Computed values

monoclinic HfO2 (space group P21/c), La on Hf's site next to Sc on Hf's site; PBE0; E_bind (energy released on pairing) for La(Hf)^{-1} + Sc(Hf)^{-1} -> (La(Hf)–Sc(Hf))^{-2}: -0.11 eV